First-principles data

elementary step CCHC* + * → CCC* + H* on Al₃Ti(110) with Al termination / harmonic transition-state theory on rev-vdW-DF2 (remark: this method missed its lab check on barriers) / log10 of the forward rate constant in s⁻¹ (200 °C): -0.7 / log10 of the forward rate constant in s⁻¹ (300 °C): 1.8 / log10 of the forward rate constant in s⁻¹ (400 °C): 3.5 / log10 of the backward rate constant in s⁻¹ (300 °C, per site at unit coverages): 0.2
the gas-phase reaction SbCl3(NH2Me) → SbCl3 + MeNH2 / a collision-limit estimate on ωB97M(2)//PBE0-D3(BJ) (remark: not checked against measurements) / log10 of an upper bound on the high-pressure rate constant in s⁻¹ (200 °C): 11.9 / log10 of an upper bound on the high-pressure rate constant in s⁻¹ (300 °C): 12.9
hydroxylated (1̄11) surface of monoclinic HfO₂ with 2.3 terminal OH/nm² and 2.3 bridging OH/nm², band of the bend of OH bonded to two Hf (the highest in wavenumber of 5 such; one mode per cell) at the reacting site before the step O-H* + O-HfCl3* → (O)2HfCl2* + HCl (earlier: HfCl4 binds at O-H and loses Cl as HCl), cell covering 1.3 square nanometres / DFT-PBEsol (remark: such values missed their lab check in r2SCAN+rVV10) / harmonic wavenumber: 1151 cm-1
amorphous In-Ga-Zn oxide (In:Ga:Zn = 2:1:2), O atom (bonded to 4 Zn at 1.87 to 2.15 Å), defect-free, quenched sample 2 / DFT-r2SCAN (remark: such values missed their lab check; a learned potential made the glass) / quadrupole coupling C_Q of ¹⁷O: -2.02 MHz / field-gradient asymmetry η: 0.76
aqueous [Fe(C2F3O2)(H2O)5]²⁺, octahedral, sextet, ligand bound by 1 carboxyl O; ligand, in any protonation state: trifluoroacetate / ωB97M-V/SMD//B3LYP-D4 with no outer waters / Wiberg bond order from Fe to the ligand's carboxyl O: 0.36 / lowest Wiberg bond order from Fe to water: 0.23 / highest Wiberg bond order from Fe to water: 0.27
amorphous MoO₃ with an OH density of 4.1 nm⁻², as a model of native Mo oxide, reaction Hacac → acac* + H* (by O-H scission; Hacac = acetylacetone (enol)), lateral cell area 1.46 nm², under 10 Pa of gas / transition-state theory on HSE06-D3(BJ)//r²SCAN+rVV10 (remark: r2SCAN+rVV10 missed its lab check on sticking probabilities; a structure isn't fully relaxed; one patch of a glass that a learned potential made; the product can fall back, so it assumes a further step that takes 1 s; the product is barely a minimum; with estimated vibrations) / log10 of the net rate per site in s⁻¹, ignoring competing reactions (150 °C): -8.4 / log10 of the net rate per site in s⁻¹, ignoring competing reactions (250 °C): -9.6 / log10 of the net rate per site in s⁻¹, ignoring competing reactions (350 °C): -10.3 / log10 of the net rate per site in s⁻¹, ignoring competing reactions (450 °C): -10.9
CH₂CCH* → CHCCH* + H* on W(110) / r²SCAN+rVV10//rev-vdW-DF2 (remark: the same calculation in rev-vdW-DF2 missed its lab check) / activation barrier from the adsorbed reactant: 0.85 eV
homogeneous gas-phase protolytic reaction between NbF₅ and H₂O₂ producing Nb(OOH)F₄ and HF / CCSD(T)//ωB97X-D3(BJ) (remark: the same calculation in ωB97M-V missed its lab check on transition metals' reaction enthalpies) / reaction enthalpy at 298 K: 0.2 kJ/mol
isolated neutral H–Ca atom pair, lowest state found, referenced to the free atoms / scalar-relativistic CCSD(T) (remark: not checked against measurements) / interaction energy (0.6 Å apart): 42.95 eV / interaction energy (0.7 Å apart): 27.19 eV / interaction energy (0.9 Å apart): 12.09 eV / interaction energy (1 Å apart): 8.156 eV / interaction energy (1.1 Å apart): 5.326 eV / interaction energy (1.2 Å apart): 3.224 eV
cubic BAs, H interstitial defect (Hᵢ), at the energy minimum of the migration path / DFT-r2SCAN (remark: not checked against measurements) / relaxation volume (charge -1, Fermi level at the valence band top): 6.6 Å³ / relaxation volume (charge -1, Fermi level at the conduction band bottom): 7.7 Å³
Mn(CO)₅Cl in solid form, molecular solid, orthorhombic Pnma, 4 formula units per unit cell / r²SCAN+rVV10//rev-vdW-DF2 (remark: the same calculation in rev-vdW-DF2 missed its lab check on differences between like compounds; melting and decomposition are ignored) / log10 of the vapor pressure in Pa (-25 °C): -3.5 / log10 of the vapor pressure in Pa (25 °C): -0.3 / log10 of the vapor pressure in Pa (75 °C): 2.0 / sublimation temperature at a vapor pressure of 1 Torr: 352 K
amorphous In-Ga-Zn oxide (In:Ga:Zn = 3:1:2), In atom (bonded to 6 O; 3.81 Å from the defect) at an O vacancy holding one H (charge +1; as H on metal; the missing O was bonded to 2 In, 1 Ga and 1 Zn; nearest metals Zn at 2.0 Å, In at 2.1 Å, Ga at 2.3 Å, In at 2.5 Å and Zn at 3.2 Å) / DFT-r2SCAN (remark: not checked against measurements; a learned potential made the glass; without the cell's charged background, about 0.2 eV higher per unit of positive charge; with the core hole its sign may differ) / initial-state In 1s binding-energy shift (relative to its element's mean in the defect-free film): -0.09 eV / initial-state In 1s binding-energy shift (relative to the same atom without the defect): 0.34 eV